Calculated properties

Q: What does LAK + Landauer transport give for the (211) TB in C54 TiSi2 (a < b < c setting) (remark: the same calculation in r2SCAN missed its lab check on pure metals' clean boundaries)?
A: The specific resistance is 2.35 fΩ m², the mean electron reflection probability is 60.7 % and the area-normalized Landauer conductance is 0.2587 ×10¹⁵ S/m².